Calculated properties

r2SCAN predicts that ScNiGa (P6$_{3}$/mmc, hexagonal) has a crystallographic density D$_{x}$ of 6.181 g cm⁻³, an average distance from each atom to its closest neighbor of 2.572 angstrom, a length of lattice vector a of 4.202 angstrom, a unit cell dimension c of 6.093 angstrom and a Ga-site bond length averaged over the 10 nearest neighbours of 2.751 angstrom.